amorphous SiO2 of low density, one Xe atom | PBE0-D3(BJ) on r²SCAN+rVV10 geometries (remark: not checked against measurements; the glass is a bond-switching model; in some cells the top is approximate, as no saddle converged) | gas permeation barrier, taken as the maximum insertion energy along the easiest path through the glass with respect to the free gas (median of 5 supercells): 0.36 eV | median diffusion barrier over 5 cells (highest point on the lowest-barrier path through the glass, relative to the lowest-energy site): 0.78 eV
hydrogenated amorphous carbon (a-C:H) with 36% H (modelled as C96H54), one NH3 molecule, at one cell's bottleneck, in a ring of 21 C atoms, centred 1.25 Å from the nearest atom of the undisturbed glass, closest contact H to H 1.65 Å | r²SCAN on r²SCAN+rVV10 geometries (remark: not checked against measurements; the glass is a bond-switching model; for the intact gas, which may also react with the glass) | activation energy for permeation, from the gas phase to the top of the easiest path through the glass: 1.57 eV | activation energy for diffusion, from the most stable site to the top of the easiest path through the glass: 1.88 eV